First-principles data

compound  space group  theory  net spin moment [μB/atom]
CoAg  P-6m2  optB88-vdW  0.83